Calculated properties

Within HSE06 + SOC, negative charge carriers (e⁻) in SiSe2 [#140] is found to have a (PF/τ)_max (300 K, abs(S) ≥ 100 μV/K) of 3.1 ×10¹⁰ W/(m K² s) and a (PF/τ)_max (600 K, abs(S) ≥ 100 μV/K) of 38 ×10¹⁰ W/(m K² s).
Within HSE06 + SOC, free holes in SeS [#5] is found to have a (PF/τ)_max (300 K) of 8.8 ×10¹⁰ W/(m K² s), a (PF/τ)_max (600 K) of 25 ×10¹⁰ W/(m K² s) and a (PF/τ)_max (900 K) of 42 ×10¹⁰ W/(m K² s).